## C5H16NO5P [P-1]
r²SCAN+rVV10 shifted to the HSE06 gap results
refractive index at 589 nm (at 15° from b): 1.54
refractive index at 589 nm (at 34° from a): 1.55
refractive index at 589 nm (at 44° from c): 1.56

## rhombohedral Al7Ni2Sr3 [R-3m, #166]
r2SCAN results
nearest neighbours (Ni–Al): 2.45 Å
nearest neighbours (Al–Al): 2.85 Å
nearest neighbours (Sr–Ni): 3.30 Å
nearest neighbours (Sr–Al): 3.35 Å

## monoclinic SnGaAu4 [C2/m, #12]
r2SCAN results
permittivity at 633 nm (ε1): -13
permittivity at 633 nm (ε2): 16

## Ag7S2F2 [C2/m]
r2SCAN results
colour CIELAB (L*): 59
colour CIELAB (a*): -5
colour CIELAB (b*): -3
colour CIELAB (C*): 6

## tetragonal ZnScY4 [P4/mmm, #123]
r2SCAN results
nearest neighbours (Y–Zn): 3.10 Å
nearest neighbours (Y–Sc): 3.43 Å

## B2 ZnGd
r2SCAN results
bulk modulus: 62 GPa

## trigonal MnZnBaF6 [P312, #149]
r²SCAN+U results
gap slope with pressure: 1.4 meV/GPa
calculated gap slope with log volume: -0.08 eV
calculated least direct gap slope with log volume: -0.16 eV
log moment slope with log volume: 0.00
hydrostatic bulk modulus: 62.0 GPa

## Na2SiS3 [P21/c]
r2SCAN results
mean electron mass: 1.30 electron masses

## rhombohedral Pd2IrRh [R3m, #160]
r2SCAN results
resistivity times mean free path along worst axis: 8.46 ×10⁻¹⁶ Ω m²

## Y2CoGe4 [Amm2]
r2SCAN results
elastic constant (C11): 186 GPa
elastic constant (C12): 46.6 GPa
elastic constant (C13): 61.1 GPa
elastic constant (C22): 175 GPa
elastic constant (C23): 59.2 GPa
elastic constant (C33): 136 GPa

## Y2GaSe [Cmcm]
r2SCAN results
field gradient Vzz (Ga): -4.87 ×10²¹ V/m²
field gradient's asymmetry (Ga): 0.50
quadrupole coupling size (Ga): 20.1 MHz
highest NQR line (Ga): 10.5 MHz
field gradient Vzz (Se): -4.52 ×10²¹ V/m²
field gradient's asymmetry (Se): 0.42

## tetragonal RuMoVNb [P4mm, #99]
r2SCAN results
interband ε2 (3 eV): 25
interband ε2 (5 eV): 14

## triclinic C22H32N4O4 [P-1, #2]
r²SCAN+rVV10 shifted to the HSE06 gap results
refractive index at 589 nm (at 27° from c): 1.55
refractive index at 589 nm (at 26° from a): 1.78
refractive index at 589 nm (at 28° from b): 1.89

## Pb2GeF8 [C2/m]
r2SCAN results
mean electron mass: 0.88 electron masses

## Sc6RuPd5 [Cmmm]
r2SCAN results
elastic constant (C11): 186 GPa
elastic constant (C12): 87.8 GPa
elastic constant (C13): 107 GPa
elastic constant (C22): 185 GPa
elastic constant (C23): 108 GPa
elastic constant (C33): 163 GPa

## tetragonal Ir2RhFe [P4/mmm, #123]
r2SCAN results
mean interband ε2 from 800 to 2500 nm: 92